Calculated properties

Be on Ta's site in amorphous Ta2O5 (mean over sites) was studied in DFT-HSE06 (remark: this method missed its lab check; a learned potential made the glass; only 2 of 6 sites gave a value), where its vertical charge transition level above the VBM, charge -3 to -2 equals 0.36 eV and its EC − Et, vertical transition -3 → -2 equals 4.61 eV.
The Gd_Zr defect in a-O-Zr (33.3 at.% Zr, balance O) (⟨…⟩ over sites) was studied in DFT-HSE06 (remark: this method missed its lab check; a learned potential made the glass), where its vertical charge transition level above the VBM, charge 0 to -1 equals 2.61 eV and its EC − Et, vertical transition 0 → -1 equals 2.61 eV.
The Si_O defect in a-O-Al (40 at.% Al, balance O) (⟨…⟩ over sites) was studied in DFT-HSE06 (remark: this method missed its lab check; a learned potential made the glass; only 2 of 6 sites gave a value), where its vertical charge transition level above the VBM, charge 0 to -1 equals 6.30 eV and its EC − Et, vertical transition 0 → -1 equals -0.86 eV.
The Te_Hf defect in a-O-Hf (33.3 at.% Hf, balance O) (⟨…⟩ over sites) was studied in DFT-HSE06 (remark: this method missed its lab check; a learned potential made the glass), where its vertical charge transition level above the VBM, charge +2 to +1 equals 4.19 eV, its EC − Et, vertical transition +2 → +1 equals 1.43 eV, its vertical charge transition level above the VBM, charge +1 to +2 equals 0.98 eV, its EC − Et, vertical transition +1 → +2 equals 4.64 eV, its vertical charge transition level above the VBM, charge +1 to 0 equals 3.15 eV and its EC − Et, vertical transition +1 → 0 equals 2.47 eV.